Q: What does GGA-PBEsol give for substitutional Sb on the S site in zirconium oxysulfide (P213) (sublattice concentration 1/8)?
A: The lattice constant a is 5.721 Å, the mean distance between the dopant and its 11 nearest neighbours is 3.039 Å and the change in average atomic volume is 2.277 %.

Task: estimate the GGA-PBE result for substitutional Si on the Ga site (site 1 of 5) in Ga5N2PAs2 (Cm) (Si doping level: 20%).
Answer: lattice constant a 18.85 Å, unit cell dimension b 3.772 Å, c-axis lattice parameter 5.154 Å, mean nearest-neighbor distance dNN of the dopant site 1.768 Å and change in average atomic volume -0.760 %